Calculated properties

formula, space group, functional, remark, result
MoCo2NiSi5, Cm, BEEF-vdW, doubtful: it includes the strain energy of another functional's geometry, formation energy per atom -0.30 eV per atom
spinel magnesium cobaltite, -, HSE06 hybrid DFT, -, calculated band gap 4.17 eV
SnHf₃C₄, "Pm, no. 6", WC, doubtful: it includes the strain energy of another functional's geometry, formation energy per atom 0.17 eV per atom
AgLi₃Cl₄, "R3m, no. 160", r2SCAN-L, -, effective mass of electrons 0.78 mₑ